{"compound": "amorphous In-Ga oxide (In:Ga = 1:5)", "system": "Ga atom (bonded to 5 O at 1.83 to 2.02 Å), defect-free, quenched sample 3", "method": "LAK on r2SCAN geometries", "remark": "such values missed their lab check; a learned potential made the glass", "NQCC C_Q for Ga-71 [MHz]": -14.9}
{"compound": "amorphous Ga-Zn oxide (Ga:Zn = 2:1)", "system": "Ga atom (bonded to 4 O; to 5 O without the defect; 2.59 Å from the defect) at an O vacancy (charge +2; the missing O was bonded to 3 Ga; nearest metals Ga at 2.1 Å, Ga at 2.1 Å, Ga at 2.6 Å, Ga at 2.8 Å and Zn at 2.9 Å)", "method": "HSE06 on r2SCAN geometries", "remark": "such values missed their lab check; a learned potential made the glass", "NQCC C_Q for Ga-71 [MHz]": 14.7}
{"compound": "Ga₂O₃ (amorphous)", "system": "Ga atom (neighbours O at 1.81, 1.84 and 1.87 Å; H at 1.60 Å; nearest metal Ga at 3.04 Å; 1.6 Å from the defect) at an O vacancy holding two H (charge +2; as one H on metal and a hydroxyl; the missing O was bonded to 3 Ga; nearest metals Ga at 1.8 Å, Ga at 1.9 Å, Ga at 2.3 Å, Ga at 3.0 Å and Ga at 3.7 Å)", "method": "HSE06 on r2SCAN geometries", "remark": "such values missed their lab check; a learned potential made the glass", "NQCC C_Q for Ga-71 [MHz]": -15.2, "electric-field-gradient (EFG) asymmetry η": 0.36}